Computed values

With HSE, we obtain for CdHg2Zn2Te5 (space group C2) a volume per atom of 32.6 Å^3/atom.

Calculations on Cu₃Si (space group Pm3̄m, No. 221) with PET-OMAD-S (machine-learned potential) yield a volume per atom of 11.5 Å^3/atom.